Computed values

- elementary step CHCHCHCC* + * → CHCHCC* + CH* on Al-terminated Ni2Al3(10-11): harmonic transition-state theory on r2SCAN+rVV10//rev-vdW-DF2 (remark: the same calculation in rev-vdW-DF2 missed its lab check on barriers) log10 of the forward rate constant in s⁻¹ at 200 °C -2.5, log10 of the forward rate constant in s⁻¹ at 300 °C 0.3, log10 of the forward rate constant in s⁻¹ at 400 °C 2.2, 300 °C reverse rate constant per site at unit coverages, log10(k/s⁻¹) -6.7
- reaction Rh(acac)(cod)* → Rh(cyclo[CH2CH2CHCHCH2CHCHCH])(acac)* + H* on Rh(111) precovered with 5.7 CO per nm², 1.57 nm² cell, acac: acetylacetonate, cod: 1,5-cyclooctadiene: harmonic transition-state theory on rev-vdW-DF2 (remark: this method missed its lab check on clean surfaces' barriers; may be too fast, as any rise to the separated fragments isn't counted) log10 of the forward rate constant in s⁻¹ at 200 °C 6.8, log10 of the forward rate constant in s⁻¹ at 300 °C 7.9, log10 of the forward rate constant in s⁻¹ at 400 °C 8.6
- the reaction Hf(MeCp)(NH3)* → Hf(MeCp)(NH2)* + H* on Hf/N-terminated HfN(100): harmonic transition-state theory on optB88-vdW//rev-vdW-DF2 (remark: the same calculation in rev-vdW-DF2 missed its lab check on barriers; the barrier may be too low, as DFT didn't follow the whole path) log10 of the forward rate constant in s⁻¹ at 200 °C 10.8, log10 of the forward rate constant in s⁻¹ at 300 °C 11.0, log10 of the forward rate constant in s⁻¹ at 400 °C 11.2, 300 °C reverse rate constant per site at unit coverages, log10(k/s⁻¹) -7.6
- reaction HCl* → Cl* + H* on Si-terminated NiSi2(111) precovered with 9.5 Cl per nm², 1.15 nm² cell: harmonic transition-state theory on r2SCAN+rVV10//rev-vdW-DF2 (remark: the same calculation in rev-vdW-DF2 missed its lab check on clean surfaces' barriers; the surface itself rearranges; the layer rearranges into a higher form than its reference, and a lower one may exist) log10 of the forward rate constant in s⁻¹ at 200 °C -2.4, log10 of the forward rate constant in s⁻¹ at 300 °C 0.0, log10 of the forward rate constant in s⁻¹ at 400 °C 1.7, 300 °C reverse rate constant per site at unit coverages, log10(k/s⁻¹) 1.0, log10 of the reactive sticking probability at 300 °C, assuming no blocking by the layer -12.4
- the reaction MoF6* → MoF5* + F* on Mo(110) precovered with 10.7 CO per nm², 1.12 nm² cell: harmonic transition-state theory on rev-vdW-DF2 (remark: this method missed its lab check on clean surfaces' barriers; may be too fast, as any rise to the separated fragments isn't counted) log10 of the forward rate constant in s⁻¹ at 200 °C 9.1, log10 of the forward rate constant in s⁻¹ at 300 °C 9.6, log10 of the forward rate constant in s⁻¹ at 400 °C 10.0
- the reaction cyclo[CH2CHCHCH2CHCHCHCH]* → cyclo[CCH2CHCHCHCHCH2CH]* + H* on Al/Cu-terminated θ-CuAl2(101): harmonic transition-state theory on RPBE//rev-vdW-DF2 (remark: the surface itself rearranges; the reactant is unbound in this method, so this means little) log10 of the forward rate constant in s⁻¹ at 200 °C 0.7, log10 of the forward rate constant in s⁻¹ at 300 °C 2.8, log10 of the forward rate constant in s⁻¹ at 400 °C 4.3
- the reaction Ti(N(CH3)2)2Cl* → Ti(N(CH3)2)2* + Cl* on Si/Ti-terminated C54-TiSi2(131) (axes a < b < c): harmonic transition-state theory on r2SCAN+rVV10//rev-vdW-DF2 (remark: the same calculation in rev-vdW-DF2 missed its lab check on barriers; the barrier may be too low, as DFT didn't follow the whole path) log10 of the forward rate constant in s⁻¹ at 200 °C 3.1, log10 of the forward rate constant in s⁻¹ at 300 °C 5.0, log10 of the forward rate constant in s⁻¹ at 400 °C 6.3, 300 °C reverse rate constant per site at unit coverages, log10(k/s⁻¹) 4.6
- surface reaction Al(N(CH3)2)Cl2(ads) → Al(N(CH3)2)Cl(ads) + Cl(ads) on RuAl(110) with Al/Ru termination: harmonic transition-state theory on rev-vdW-DF2 (remark: this method missed its lab check on barriers) log10 of the forward rate constant in s⁻¹ at 200 °C 10.0, log10 of the forward rate constant in s⁻¹ at 300 °C 10.5, log10 of the forward rate constant in s⁻¹ at 400 °C 10.9, 300 °C reverse rate constant per site at unit coverages, log10(k/s⁻¹) 11.7, log₁₀ of the surface reaction probability per collision from the gas phase at 300 °C 0.0
- reaction AlH2(Me-amd)* → AlH2* + Me-amd* on Al/Cu-terminated η2-CuAl(001) (axes b < c < a), Me-amd: N,N'-dimethylacetamidinate: harmonic transition-state theory on RPBE//rev-vdW-DF2 log10 of the forward rate constant in s⁻¹ at 200 °C 13.0, log10 of the forward rate constant in s⁻¹ at 300 °C 13.1, log10 of the forward rate constant in s⁻¹ at 400 °C 13.1, 300 °C reverse rate constant per site at unit coverages, log10(k/s⁻¹) 7.5, log₁₀ of the surface reaction probability per collision from the gas phase at 300 °C -1.7
- ALD surface step RuCl2(CO)3* + Al* → RuCl(CO)3* + AlCl* on Ru(0001) with 13.2 nm⁻² of preadsorbed Al, 1.59 nm² cell: harmonic transition-state theory on optB88-vdW//rev-vdW-DF2 (remark: the same calculation in rev-vdW-DF2 missed its lab check on clean surfaces' barriers; an adsorbed state may be short-lived; it may split as it lands; the surface itself rearranges; the search may have missed a lower arrangement of the layer; only an estimate, as no saddle converged; may be too fast, as any rise to the separated fragments isn't counted) common logarithm of the rate constant of the forward reaction in s⁻¹ per site, at 200 °C and unit coverages 10.8, common logarithm of the rate constant of the forward reaction in s⁻¹ per site, at 300 °C and unit coverages 11.3, common logarithm of the rate constant of the forward reaction in s⁻¹ per site, at 400 °C and unit coverages 11.6
- the reaction SiH2Cl2* → SiHCl2* + H* on Si-terminated tetragonal WSi2(112) precovered with 14.5 O per nm², 1.24 nm² cell: harmonic transition-state theory on rev-vdW-DF2 (remark: this method missed its lab check on clean surfaces' barriers; the surface itself rearranges; it may split as it lands; the layer has a lower arrangement that the search missed; the barrier may be too high, as the path starts above the reactants' lowest state; the layer rearranges into a higher form than its reference, and a lower one may exist; may include a further rebuilding of the surface) log10 of the forward rate constant in s⁻¹ at 200 °C -14.2, log10 of the forward rate constant in s⁻¹ at 300 °C -9.5, log10 of the forward rate constant in s⁻¹ at 400 °C -6.3
- Ni(PF3)4* → Ni(PF3)3* + PF3* on H-precovered (2.6 nm⁻²) Ni/Si-terminated NiSi(111), 1.54 nm² cell: harmonic transition-state theory on r2SCAN+rVV10//rev-vdW-DF2 (remark: the same calculation in rev-vdW-DF2 missed its lab check on clean surfaces' barriers; may be too fast, as any rise to the separated fragments isn't counted) log10 of the forward rate constant in s⁻¹ at 200 °C -1.5, log10 of the forward rate constant in s⁻¹ at 300 °C 1.2, log10 of the forward rate constant in s⁻¹ at 400 °C 3.1, log10 of the reactive sticking probability at 300 °C, assuming no blocking by the layer -10.9
- reaction ScCp2Cl* → Sc(cyclo[CCHCHCHCH])CpCl* + H* on Al/Sc-terminated Al3Sc(111) precovered with 3.4 CH3CH(CH2)CH3 per nm², 2.03 nm² cell: harmonic transition-state theory on RPBE//rev-vdW-DF2 (remark: may be too fast, as any rise to the separated fragments isn't counted; the reactant is unbound in this method, so this means little) log10 of the forward rate constant in s⁻¹ at 200 °C -14.0, log10 of the forward rate constant in s⁻¹ at 300 °C -9.5, log10 of the forward rate constant in s⁻¹ at 400 °C -6.3
- elementary step IrCl(CO)3* → Ir(CO)3* + Cl* on Zn-covered Ir(111) with 15.5 preadsorbed Zn atoms per nm², 1.03 nm² cell: harmonic transition-state theory on rev-vdW-DF2 (remark: this method missed its lab check on clean surfaces' barriers; it may split as it lands; DFT didn't follow the whole path; may be too fast, as any rise to the separated fragments isn't counted) log10 of the forward rate constant in s⁻¹ at 200 °C 10.7, log10 of the forward rate constant in s⁻¹ at 300 °C 11.0, log10 of the forward rate constant in s⁻¹ at 400 °C 11.3
- the reaction SiH2I2* → SiH2I* + I* on Si-terminated CoSi2(111) precovered with 6.3 I per nm², 1.12 nm² cell: harmonic transition-state theory on RPBE//rev-vdW-DF2 (remark: the layer has a lower arrangement that the search missed; a lower path may have been missed; the reactant is unbound in this method, so this means little) log10 of the forward rate constant in s⁻¹ at 200 °C -6.8, log10 of the forward rate constant in s⁻¹ at 300 °C -3.5, log10 of the forward rate constant in s⁻¹ at 400 °C -1.1
- SiH2I2* → SiH2I* + I* step on Si-terminated t-MoSi2(112) at a (CH3)3CN precoverage of 2.4 nm⁻², 1.65 nm² cell: harmonic transition-state theory on optB88-vdW//rev-vdW-DF2 (remark: the same calculation in rev-vdW-DF2 missed its lab check on clean surfaces' barriers) log10 of the forward rate constant in s⁻¹ at 200 °C 7.0, log10 of the forward rate constant in s⁻¹ at 300 °C 7.9, log10 of the forward rate constant in s⁻¹ at 400 °C 8.6, 300 °C reverse rate constant per site at unit coverages, log10(k/s⁻¹) -0.7
- reaction ZrCpCl3* + Al(CH3)3* → Al(CH3)3Cl* + ZrCpCl2* on Al-terminated D023-ZrAl3(110): harmonic transition-state theory on rev-vdW-DF2 (remark: this method missed its lab check on barriers; only an estimate, as no saddle converged) common logarithm of the rate constant of the forward reaction in s⁻¹ per site, at 200 °C and unit coverages 5.9, common logarithm of the rate constant of the forward reaction in s⁻¹ per site, at 300 °C and unit coverages 7.1, common logarithm of the rate constant of the forward reaction in s⁻¹ per site, at 400 °C and unit coverages 7.9, 300 °C reverse rate constant per site at unit coverages, log10(k/s⁻¹) 7.4
- O atom transfer from adsorbed CH3C(O)CHC(CH2)O to the Al-terminated NiAl(100) surface, leaving CH3CCHC(CH2)O*: harmonic transition-state theory on optB88-vdW//rev-vdW-DF2 (remark: the same calculation in rev-vdW-DF2 missed its lab check on barriers) log10 of the forward rate constant in s⁻¹ at 200 °C 9.0, log10 of the forward rate constant in s⁻¹ at 300 °C 9.8, log10 of the forward rate constant in s⁻¹ at 400 °C 10.3, 300 °C reverse rate constant per site at unit coverages, log10(k/s⁻¹) 4.8
- the reaction MoP(PF3)* → MoP* + PF3* on Mo/N-terminated β-Mo2N(001): harmonic transition-state theory on optB88-vdW//rev-vdW-DF2 (remark: the same calculation in rev-vdW-DF2 missed its lab check on barriers; an earlier saddle may be higher; further bonds break past the saddle) log10 of the forward rate constant in s⁻¹ at 200 °C 7.2, log10 of the forward rate constant in s⁻¹ at 300 °C 8.2, log10 of the forward rate constant in s⁻¹ at 400 °C 8.9, 300 °C reverse rate constant per site at unit coverages, log10(k/s⁻¹) 11.0
- cleavage of cyclo[C(CH3)CH(SiI2)CHCHCH]* into (MeCp)* and SiI2* on the (010)-oriented, Sc/Si-terminated ScSi surface (axes c < a < b): harmonic transition-state theory on r2SCAN+rVV10//rev-vdW-DF2 (remark: the same calculation in rev-vdW-DF2 missed its lab check on barriers; a reactant or product has no intact minimum) log10 of the forward rate constant in s⁻¹ at 200 °C 8.5, log10 of the forward rate constant in s⁻¹ at 300 °C 9.4, log10 of the forward rate constant in s⁻¹ at 400 °C 9.9
- reaction Ti(CH3CH(CH3)O)3(CH3C(CH3)O)* → Ti(CH3CH(CH3)O)3* + CH3C(CH3)O* on Si/Ti-terminated Ti5Si3(0001): harmonic transition-state theory on optB88-vdW//rev-vdW-DF2 (remark: the same calculation in rev-vdW-DF2 missed its lab check on barriers; the program warned about an electronic state) log10 of the forward rate constant in s⁻¹ at 200 °C 10.9, log10 of the forward rate constant in s⁻¹ at 300 °C 11.4, log10 of the forward rate constant in s⁻¹ at 400 °C 11.8, 300 °C reverse rate constant per site at unit coverages, log10(k/s⁻¹) -3.9
- Si3H8* dissociation into SiH3SiH2SiH2* and H* on Si-terminated NbSi2(10-12) with 9.1 preadsorbed Cl atoms per nm², 1.53 nm² cell: harmonic transition-state theory on optB88-vdW//rev-vdW-DF2 (remark: the same calculation in rev-vdW-DF2 missed its lab check on clean surfaces' barriers; the surface itself rearranges; an adsorbed state may be short-lived; it may split as it lands; the layer has a lower arrangement that the search missed; the layer rearranges into a higher form than its reference, and a lower one may exist; the search may have missed a lower arrangement of the layer; may include a further rebuilding of the surface; the barrier may be far too high, as the top wasn't joined to the reactant; getting through the layer probably has a higher barrier; no saddle, as the path falls straight to the products; further bonds break past the saddle) log10 of the forward rate constant in s⁻¹ at 200 °C -0.2, log10 of the forward rate constant in s⁻¹ at 300 °C 1.5, log10 of the forward rate constant in s⁻¹ at 400 °C 2.7
- the reaction CHCHC* → CCHC* + H* on Si-terminated HfSi(210) (axes b < c < a): harmonic transition-state theory on r2SCAN+rVV10//rev-vdW-DF2 (remark: the same calculation in rev-vdW-DF2 missed its lab check on barriers) log10 of the forward rate constant in s⁻¹ at 200 °C 0.6, log10 of the forward rate constant in s⁻¹ at 300 °C 2.8, log10 of the forward rate constant in s⁻¹ at 400 °C 4.4, 300 °C reverse rate constant per site at unit coverages, log10(k/s⁻¹) 7.6
- elementary step SiH3Cl* → SiH2Cl* + H* on CoSi(100) (Co/Si termination, PF3 precoverage 4.3 nm⁻²), 1.17 nm² cell: harmonic transition-state theory on rev-vdW-DF2 (remark: this method missed its lab check on clean surfaces' barriers; it may split as it lands) log10 of the forward rate constant in s⁻¹ at 200 °C 11.9, log10 of the forward rate constant in s⁻¹ at 300 °C 12.0, log10 of the forward rate constant in s⁻¹ at 400 °C 12.2
- reaction SiH2Cl2* → SiH2Cl* + Cl* on Si-terminated PtSi(011) (axes b < a < c) precovered with 3.8 CH3 per nm², 1.58 nm² cell: harmonic transition-state theory on RPBE//rev-vdW-DF2 (remark: the reactant is unbound in this method, so this means little) log10 of the forward rate constant in s⁻¹ at 200 °C 3.8, log10 of the forward rate constant in s⁻¹ at 300 °C 5.2, log10 of the forward rate constant in s⁻¹ at 400 °C 6.1